Calculated properties

monoclinic Li2HgSnSeTe3 (Cm), [010] axis strained uniaxially by +2.4% by HLE16 → theoretical direct band gap 0.922 eV
tetragonal Ba2MgS2Cl2 (I4/mmm) by r2SCAN → V/N 27.9 A^3/atom
SrAl2S4 (I422) by HISS → single-crystal elastic constant C13 19.20 GPa, single-crystal elastic constant C33 134.1 GPa, single-crystal elastic constant C44 25.26 GPa, ν (Hill average) 0.240, polycrystalline longitudinal sound velocity 5.185 km s⁻¹, aggregate shear-wave velocity VS 3.034 km s⁻¹
trigonal Ta3Zr2CN4 (P3m1) by SCAN (remark: doubtful: it includes the strain energy of another functional's geometry) → E_form -1.15 eV/atom